formula, space group, system, theory, work function φ [eV]
PdNi, "R-3m, rhombohedral", "(11-20) surface, film thickness 4.0 Å", PBEsol, 4.75
TaWMo2, "Fm-3m, cubic", "(110) surface, film thickness 6.8 Å", PBE, 4.69
W2Ag, "Fmmm, orthorhombic", "(001) surface, film thickness 13.9 Å", WC, 5.51
SrIn2, -, "(10-10) thin film, approx. thickness 9 Å, Mg instead of the outermost In", PBEsol, 3.65
ScHf4N5, "I4/m, tetragonal", "(001) surface, film thickness 9.0 Å", WC, 1.89
Ir2ZnSi2, "P-3m1, trigonal", "(0001) surface, film thickness 16.5 Å", PBEsol, 5.12
LaPd2In, "P63/mmc, hexagonal", "(10-10) surface, film thickness 8.0 Å", PBE, 3.26
Mg3Cu5, "Amm2, orthorhombic", "(010) surface, film thickness 17.9 Å", PBE, 4.19